Simulation summary

the trigonal SiGe(112̄0) surface in P3̄m1, no. 164 (9.9 Å film, hydrogen-capped) was studied in PBEsol, where its calculated E_g (direct) equals 1.244 eV.
the rhombohedral diindium trisulfide(112̄0) surface in R3̄, no. 148 (9.7 Å film) was studied in PET-OMAD-S+D3(BJ) (machine-learned potential), where its surface energy σ equals 0.67 J/m2.